Calculated properties

## HgScRbF6 in P312, No. 149, substitutional oxygen impurity at the fluorine site (O_{F}), 5.56% O substitution
PBEsol results
theoretical HOMO-LUMO gap: 0.436 eV

## CuAsSe2, (100) film, about 8 Å thick (on the ordered crystal's own axes), with Sb for the outermost As
HSE06 results
CBM depth below vacuum: 4.18 eV

## Co4Al2Si3Ge in Cm
PET-OMat-S (machine-learned potential) results
heat of formation: -0.46 eV atom⁻¹

## Au4Pd2Sr in I4/mmm, No. 139, (100)-oriented surface, 3.5 Å thick
r²SCAN+SOC results
theoretical band-gap energy: 0.00 eV

## ordered Zr0.5Ti0.5Au3 in C2/m, No. 12, substitutional hafnium impurity at the zirconium site (Hf_{Zr}), 1 of 4 replaced
r²SCAN+SOC results
density of electronic states g(E) within roughly 0.4 eV on either side of the Fermi level: 0.582 states/eV per atom

## CaPS3 in C2/m, No. 12
MS-B86bl results
m_e*: 0.73 m₀

## ordered Zr0.5Ti0.5As in R3m, No. 160
PET-OMat-S (machine-learned potential) results
VRH shear modulus G: 64.30 GPa
Hill-averaged Young's modulus: 162.9 GPa
single-crystal elastic constant C11: 186.4 GPa
single-crystal elastic constant C12: 58.82 GPa
single-crystal elastic constant C13: 93.87 GPa
single-crystal elastic constant C33: 189.1 GPa

## Mn2CuAs2O8 in P-1
HSE06 results
theoretical HOMO-LUMO gap: 2.347 eV
max. atomic spin moment m_s: 4.593 μ_B